Simulation summary

Al_3/β-Si3N4(10-10) with surface NH2 and NH densities of 4.5 and 4.5 nm⁻², respectively, lowest-energy 3D or upright configuration | r²SCAN+rVV10 (remark: an atom lies within the surface) | shortest Al-Al distance within the cluster 2.47 Å | shortest distance to a surface N atom 2.04 Å | net Hirshfeld spin moment on the cluster 0.8 μB | adhesion energy against the free cluster frozen in this shape (positive if bound) 2.42 eV
supported Al_4 cluster on bare RuO2(110), lowest-energy 3D or upright configuration | DFT (PBEsol) (remark: the slab's magnetism may be an artefact) | shortest Al-Al distance within the cluster 2.50 Å | shortest distance to a surface O atom 1.75 Å | net Hirshfeld spin moment on the cluster 0.0 μB | adhesion energy against the free cluster frozen in this shape (positive if bound) 12.04 eV